{"formula": "C5FeO5", "sg": "C2/c", "case": "-1.2% biaxial strain in the (100) plane", "xc": "r²SCAN+rVV10", "calculated band gap [eV]": 3.81}
{"formula": "I2Br", "sg": "C2", "case": "+1% [100] uniaxial strain, lateral dimensions fixed", "xc": "r²SCAN+D3(BJ)", "mean distance to the nearest neighbour [Å]": 2.758, "shortest distance from I to its first shell of neighbours [Å]": 2.714, "longest distance from I to its first shell of neighbours [Å]": 2.884}
{"formula": "Sc2AuGa3", "sg": "P3m1", "xc": "GGA-PBEsol", "formation energy [eV per atom]": -0.72}
{"formula": "Ba2AgAuIn", "sg": "Imm2", "case": "+1.2% axial strain in the [010] direction", "xc": "vdW-DF2", "remark": "doubtful: it relaxed to a cell whose proportions differ from the given one's by over 8%", "calculated band gap [eV]": 0.00}